DFT results

Task: estimate the HSE06-D3(BJ)//r2SCAN+rVV10 result for the reaction O-H* + O-Ta(NtBu)(NMe2)2* → (O)2Ta(NtBu)(NMe2)* + HNMe2 (later ligand exchange; following O-H* + Ta(NtBu)(NMe2)3 → O-Ta(NtBu)(NMe2)2* + HNMe2; the grafted Ta is bonded to one O of the surface) on amorphous SiO2 with 4.1 OH per nm² (1.45 nm² cell) (remark: may be largely strain; one patch of a glass that a learned potential made).
Answer: theoretical energy gap of the reacted thin slab including surface states once any gaseous product has left 5.23 eV, highest occupied orbital energy E_HOMO of the reacted slab (vacuum level at zero, any gaseous product desorbed) -6.61 eV and vacuum-referenced LUMO level of the slab after the step and desorption of any gaseous product -1.38 eV